First-principles data

formula & space group & theory & lightness in the CIE L*a*b* color space & colour parameter a* & colour coordinate b* & CIELAB chroma C* \\
\hline
La₂CuAl₆Si₄ & R-3m & r²SCAN & 75 & 0.00 & -1 & 1 \\
Cu₃SeS₂ & Cmcm & r²SCAN & 53 & -5 & -11 & 12 \\
Cu₃Ag & P2₁/m & r²SCAN & 86 & 1 & 8 & 8 \\
AuSc₄TeSe₂ & P2/m & r²SCAN & 70 & -4 & 21 & 21 \\
Ba₂CaBiO₆ & Fm-3m & r²SCAN & 34 & -2 & -8 & 8 \\
gersdorffite-P213 (NiAsS) & - & r²SCAN & 71 & 3 & -5 & 6 \\
Ba2Pd3CuSb4 & P-4m2 & r²SCAN & 65 & 18 & 0.00 & 18 \\
CaLaPdGa & Amm2 & r²SCAN & 79 & -4 & 4 & 5 \\
Fe₂Co₃Zn & Cmmm & r²SCAN & 80 & 3 & 2 & 4 \\
La₃Al₂Si₄ & C2/m & r²SCAN & 76 & 4 & 11 & 12 \\
LaYPd₄Ge₂ & P-6m2 & r²SCAN & 64 & 8 & -2 & 8 \\
Pd₃Cu & Imm2 & r²SCAN & 84 & -1 & 3 & 3 \\
Mg₄Rh₃ & I4/mmm & r²SCAN & 78 & 1 & 5 & 5 \\
LaMgRh₄ & F-43m & r²SCAN & 82 & 4 & 3 & 5 \\
Y₅CuAu₄ & P4/mmm & r²SCAN & 68 & 8 & 8 & 11 \\
Hf₃TiC₂Se₂ & P3m1 & r²SCAN & 71 & 6 & 11 & 12 \\